DFT results

We ran r2SCAN+rVV10 on W<sub>2</sub>VTe<sub>2</sub>Se<sub>4</sub> [P3m1] and found that its logarithmic volume derivative of the magnetic moment is 0.66 and its bulk modulus is 32.4 GPa.

When Ba3Fe2PdO9 [P-3m1] is calculated with r2SCAN+U, the logarithmic volume derivative of the magnetic moment is 0.73 and the bulk modulus is 140 GPa.